{"formula": "SrCa2InN", "sg": "P4/mmm", "xc": "r²SCAN+rVV10", "5s orbital population per In atom (occupied states)": 1.6, "band center ε_5s − EF of occupied In states [eV]": -5.18, "5p orbital population per In atom (occupied states)": 3.1, "band center ε_5p − EF of occupied In states [eV]": -0.88, "2p orbital population per N atom (occupied states)": 4.9, "band center ε_2p − EF of occupied N states [eV]": -1.47}
{"formula": "Zr3In2Te6", "sg": "C2/m, monoclinic", "xc": "r²SCAN+rVV10", "ρλ product along the least favorable axis [×10⁻¹⁶ Ω m²]": 182}